Simulation summary

β-PdBi2 by DFT-PBEsol -> logarithmic average phonon frequency ω_log 6.0 meV, clean-limit London penetration depth 41 nm, clean-limit coherence length 242 nm, spread of SC gap Δ(k) over the FS 42 %, λep⟨(ħω)²⟩ 48 meV²
Nb2B2C [R-3m, #166] by DFT-PBEsol -> logarithmic average phonon frequency ω_log 32.4 meV, clean-limit London penetration depth 50 nm, clean-limit coherence length 31 nm, spread of SC gap Δ(k) over the FS 32 %, λep⟨(ħω)²⟩ 1579 meV²